First-principles data

When non-crystalline (SnO$_{2}$)$_{0.551}$(In$_{2}$O$_{3}$)$_{0.254}$(Ga$_{2}$O$_{3}$)$_{0.196}$ is calculated with r2SCAN (remark: a learned potential made the glass), the static dielectric constant is 15.4.
When amorphous Si₀.₃₁As₀.₂₄Se₀.₄₅ is calculated with r²SCAN+rVV10 (remark: a learned potential made the glass), the mass density (ρ) is 3.581 g/cm3, the Young's modulus E is 20.9 GPa, the average number of nearest neighbors per atom is 2.86, the average bond length d_avg is 2.351 angstrom and the formation energy E_f is -0.211 eV atom⁻¹.
When amorphous Ti₀.₈₅Ba₀.₁₅O₁.₈₅ is calculated with r²SCAN+rVV10 (remark: a learned potential made the glass), the mass density (ρ) is 4.201 g/cm3, the Young's modulus E is 96.3 GPa, the mean cation coordination number is 6.09, the average bond length d_avg is 2.143 angstrom and the formation energy E_f is -3.34 eV atom⁻¹.
We ran r2SCAN on amorphous Ge₀.₅₃Si₀.₄₇O₂ (remark: a learned potential made the glass) and found that its static dielectric constant is 4.79.